tetragonal AgCuCdGeSe4 (I-4) was studied in r2SCAN+rVV10, where its total magnetic moment per atom equals 0.0 Bohr magnetons per atom.
Within r2SCAN+rVV10, Cu2Hg2O5 (P-1) is found to have a formation enthalpy of -0.5 eV atom⁻¹.
Within r2SCAN+U, tetragonal ZnNi3O4 (P4/mmm) is found to have an average volume per atom of 9 Å³/atom.
Within a learned potential, Reuss's bound at 300 K, on a structure that the potential relaxed and DFT didn't, α-aluminum(III) oxide is found to have a KR (300 K, MLIP) of 254.2 GPa. Experimentally, it has a bulk modulus of 253 GPa (corundum, isothermal, ruby, powder XRD).
Within HSE06, MgB3N3Se (P-3) is found to have a calculated Eg of 3.7 eV.
tetragonal Si3N4 (trisilicon tetranitride) (I-42m) was studied in r2SCAN, where its calculated Eg equals 3.6 eV. Experimentally, Si3N4 (amorphous) has a band gap of 5.0 eV (approximate value).
tetragonal InRuO4 (I4_1md) was studied in r2SCAN, where its average volume per atom equals 12 Å³/atom.
Within r2SCAN+rVV10, trigonal Bi4Te5 (P-3m1) is found to have a total magnetic moment per atom of 0.0 Bohr magnetons per atom.